BiSbSe3 (Cm, no. 8) by hybrid DFT (HSE06) (remark: doubtful: the step to a band edge, which was taken from another method's bands, may not hold here) => theoretical lowest direct band-gap energy E_dir 0.644 eV